First-principles data

LiIn₅Te₈ (C2)
functional: PBEsol
density: 5.575 g/cm^3
mean distance to the closest neighbouring atom: 2.771 Å
lattice constant a: 8.766 Å
lattice parameter b: 12.38 Å
c-axis lattice parameter: 8.795 Å
β (conventional cell): 90.31 deg

MoWO5 (Amm2)
functional: PBEsol
density: 6.552 g/cm^3
mean distance to the closest neighbouring atom: 1.892 Å
lattice constant a: 3.777 Å
lattice parameter b: 3.733 Å
c-axis lattice parameter: 12.93 Å
avg. NN distance at the Mo site (6 neighbors): 1.964 Å